Computed values

1. the reaction SiClI* → SiCl* + I* on Ni/Si-terminated NiSi(111): harmonic transition-state theory on optB88-vdW//rev-vdW-DF2 (remark: the same calculation in rev-vdW-DF2 missed its lab check on barriers; the saddle has no imaginary mode on a rigid slab; the surface itself rearranges; the barrier may be too low, as DFT didn't follow the whole path) log10 k_b (s⁻¹ per site, unit coverages) at 300 °C 5.0
2. the reaction WOI* → WI* + O* on Si-terminated tetragonal WSi2(112): harmonic transition-state theory on optB88-vdW//rev-vdW-DF2 (remark: the same calculation in rev-vdW-DF2 missed its lab check on barriers; the surface itself rearranges; the saddle has no imaginary mode on a rigid slab; the barrier may be too low, as DFT didn't follow the whole path) log10 k_b (s⁻¹ per site, unit coverages) at 300 °C 3.3